crystal & symmetry & theory & Fröhlich coupling constant α of the more strongly coupled carrier (r2SCAN phonons) \\
\hline
tetragonal AlInS$_{4}$Zn & I$\bar{4}$, #82 & r²SCAN's bands and phonons, by Fröhlich's formula & 1.4 \\
monoclinic BaBeFO$_{4}$P & Cc, #9 & r²SCAN's bands and phonons, by Fröhlich's formula & 16.7 \\